Within PBEsol, TiO₂ in P2₁/c, No. 14 (at the lattice parameters of HfO₂) (remark: doubtful: a control may not isolate what it is meant to, or may not be quite as described; without LO-TO splitting) is found to have a highest-frequency Γ mode without LO–TO splitting of 774 cm^-1. In the lab, unstrained TiO2 (rutile, P42/mnm) shows a highest zone-centre phonon of 826 cm⁻¹ (B2g, highest Raman-active mode).
AlPO₄ in I4̄, No. 82 (-2.25% biaxial strain parallel to (001)) was studied in LDA (remark: without LO-TO splitting), where its highest-frequency Γ mode without LO–TO splitting equals 1085 cm^-1.
Within PBEsol, ordered Ba₀.₅Sr₀.₅TiO₃ in P4mm, No. 99 (remark: without LO-TO splitting) is found to have a highest-frequency Γ mode without LO–TO splitting of 753 cm^-1.
MgZn₂S₂Se in P3m1, No. 156 was studied in PBEsol (remark: without LO-TO splitting), where its highest-frequency Γ mode without LO–TO splitting equals 356 cm^-1.